Simulation summary

Y$_2$MgBe$_2$Si$_2$O$_{10}$ (P2$_1$/c, no. 14) | r2SCAN | magnetic moment: 0.0 μB per atom
Sb3Te4 (R-3m) | r²SCAN+rVV10 | magnetic moment: 0.0 μB per atom
La2GeS (I41/amd) | r2SCAN | formation energy: -1.7 eV per atom
Y$_3$HfSb$_5$ (P6$_3$/mcm, no. 193) | r²SCAN+rVV10 | bulk modulus: 74 GPa
Ti$_3$Rh$_2$ (P4/mmm, no. 123) | r2SCAN | density: 7.67 g/cm³ | energy above competing phases: 70 meV/atom | cohesive energy: 5.64 eV/atom | states at Fermi level: 0.92 per eV per atom
(0001) ordered W$_{0.25}$Mo$_{0.75}$Se$_2$ surface (P$\bar{6}$m2, no. 187) | r²SCAN+rVV10 | surface energy: 0.2 J/m²
Sc$_3$Ga$_5$O$_{12}$ (Cm, no. 8) | DD-r²SCANH with spin-orbit coupling | excess of the least direct gap over the band gap by DD-r2SCANH: 0.00 eV
K$_3$GdI$_6$ (C2, no. 5) | r²SCAN+rVV10 | density: 3.71 g/cm³ | energy above competing phases: 40 meV/atom | cohesive energy: 3.21 eV/atom
Sc$_{10}$C$_3$Sb$_4$ (I4/mmm, no. 139) | r2SCAN | volume: 19 Å³ per atom
GaNbO4 (C2/m) | HSE06 | calculated least direct gap: 5.41 eV | calculated band gap with spin-orbit coupling: 5.12 eV
HgAu2SiTeS3 (Cm) | r2SCAN | electronic permittivity by r2SCAN: 9.44
Ca2HfO4 (Pbam) | HSE06 | calculated band gap: 5.5 eV